Computed values

SnSiCo₆Ge₄ (space group No. 191) was studied in r²SCAN+rVV10 (remark: doubtful: it includes the strain energy of another functional's geometry), where its mixing energy relative to SnCo₃Ge₂ and SiCo₃Ge₂ in the P6/mmm structure equals 21.95 meV per atom.